## hydroxylated monoclinic HfO2(-111), with 2.3 terminal OH, 2.3 bridging OH and 2.3 H2O per nm², C atom (in C2H3O2; bonded to 3 H and C) of reacted acetic acid (split into C2H3O2 (on Hf) and H (on O)), coverage 0.76 per nm²
PBEsol ΔSCF on r²SCAN+rVV10 geometries results
remark: not checked against measurements; other products may be lower
core-level C 1s binding-energy shift (relative to C bonded to 3 H and C in gaseous AcOH): -1.33 eV

## two-step (AB) thermal ALD of Co on single-crystal Co(0001), A = Co(CO)₃(NO), B = CH₃OH, doses: 10 Pa for 2 s then 100 Pa for 10 s, with 5 s purges
a mean-field microkinetic model on optB88-vdW//rev-vdW-DF2 (worse than guessing on published processes) results
remark: this model missed its lab check; the model has no sink for the precursor's carbon, so any that stays limits growth; unlimited, CVD-like growth from an endless supply of gas, with solid CoN (which is unstable to its elements at 300 °C, and so stands for an impure film) favoured
net Co growth per cycle (200 °C): 0.46 atoms/nm²
net Co growth per cycle (300 °C): 49 atoms/nm²

## amorphous InZnO_x (In/Zn = 1/3), Zn atom (bonded to 4 O; 3.51 Å from the defect) at interstitial H (charge -1; as H on metal; nearest metals Zn at 1.7 Å, Zn at 1.7 Å, Zn at 2.5 Å, Zn at 2.7 Å and Zn at 2.8 Å)
HSE06 on r²SCAN geometries results
remark: such values missed their lab check; a learned potential made the glass; usually not the lowest form at this charge
quadrupole coupling C_Q of ⁶⁷Zn: -12.8 MHz

## zinc-blende AlAs [F-43m], interstitial Cu, charge +1
DFT-PBEsol results
on-site force constant of Cu (in any direction): 2.4 eV/Å²